tetragonal PdNiP (P4/nmm) by DFT-PBEsol → min. optical phonon freq. at Γ (imag. as negative) 61.19 cm⁻¹
monoclinic Pd5Ag2 (C2/c) by PET-OMat-S (machine-learned potential) → min. optical phonon freq. at Γ (imag. as negative) 73.57 cm⁻¹
SrLaCuTe3 (P21/m) by PET-OMat-S (machine-learned potential) → min. optical phonon freq. at Γ (imag. as negative) 22.08 cm⁻¹
trigonal ordered InP0.75As0.25 (P3m1) by DFT-PBEsol → min. optical phonon freq. at Γ (imag. as negative) 37.73 cm⁻¹
orthorhombic MnNi5Zn6 (Immm) by DFT-PBEsol → min. optical phonon freq. at Γ (imag. as negative) 107.5 cm⁻¹
tetragonal Pt2CuAl (I4/mmm) by SOGGA → min. optical phonon freq. at Γ (imag. as negative) 100.5 cm⁻¹
Ta3Mo4 (I4/mmm) by EAM (force field) → min. optical phonon freq. at Γ (imag. as negative) 73.38 cm⁻¹
tetragonal YTiNbIr2 (I-4m2) by PET-OMAD-S (machine-learned potential) → min. optical phonon freq. at Γ (imag. as negative) 102.5 cm⁻¹
rhombohedral MgVN2 (R-3m) by DFT-PBEsol → min. optical phonon freq. at Γ (imag. as negative) 122.3 cm⁻¹
tetragonal Na2InGaSe4 (I-4) by DFT-PBEsol → min. optical phonon freq. at Γ (imag. as negative) 47.85 cm⁻¹
cubic TiTaFeCo (F-43m) by EAM (force field) → min. optical phonon freq. at Γ (imag. as negative) 178.6 cm⁻¹
orthorhombic TlSbO4 (Cmmm) by MACE-MPA-0 (machine-learned potential) → min. optical phonon freq. at Γ (imag. as negative) 73.29 cm⁻¹
tetragonal BaCaPt (P4/nmm) by DFT-PBEsol → min. optical phonon freq. at Γ (imag. as negative) 41.81 cm⁻¹
tetragonal YRh2Ga2 (P4/nmm) by PET-OMAD-S (machine-learned potential) → min. optical phonon freq. at Γ (imag. as negative) 39.51 cm⁻¹
trigonal Fe3Co4Ge2 (P-3m1) by DFT-PBEsol → min. optical phonon freq. at Γ (imag. as negative) 121.3 cm⁻¹
Nb5S2 (I4/mmm) by DFT-PBEsol → min. optical phonon freq. at Γ (imag. as negative) 59.83 cm⁻¹